Simulation summary

[RPBE] rhombohedral LiNbO₃ [#161], isostructural with LiNbO₃, stretched biaxially to equal strains in the (10-10) plane, thickness free to change (remark: not checked against measurements): first-peak true stress of the perfect crystal in biaxial tension = 5.14 GPa, engineering strain at the ideal biaxial strength = 4.6 %
[DFT-r2SCAN] Al [Fm-3m], in biaxial tension in (111), equal strains in the plane, free along its normal (remark: not checked against measurements): first-peak true stress of the perfect crystal in biaxial tension = 8.43 GPa, engineering strain at the ideal biaxial strength = 12 %, theoretical strength as a fraction of the biaxial elastic modulus = 0.049